DFT results

- Na2In3Ge3 [P63cm], (10-12) surface: r2SCAN meta-GGA surface formation energy 0.50 J m⁻²
- Rb$_{6}$PdGe$_{4}$Cl$_{24}$(001) surface [C2/m, No. 12]: r²SCAN+rVV10 surface formation energy 0.07 J m⁻²
- YbNiC2 [Amm2], (102) surface: DFT (PBEsol) surface formation energy 1.57 J m⁻²
- HfTe(10-11) surface [P-6m2, No. 187]: DFT (PBEsol) surface formation energy 1.19 J m⁻²